RbCs5Cl6 (10-10) surface [P-3m1], 8.4 Å thick | DFT-PBEsol | electron affinity (EA) 1.9 eV
AgLi3PCl (11-20) surface [R3m], 3.5 Å thick | HSE06@PBE | electron affinity (EA) 1.8 eV
ordered Hg0.8Zn0.2Se (11-20) surface [R3m], 6.5 Å thick | DFT-PBE | electron affinity (EA) 4.6 eV
Sb2SeTe2, 2D sheet | DFT-PBEsol (remark: doubtful) | electron affinity (EA) 4.7 eV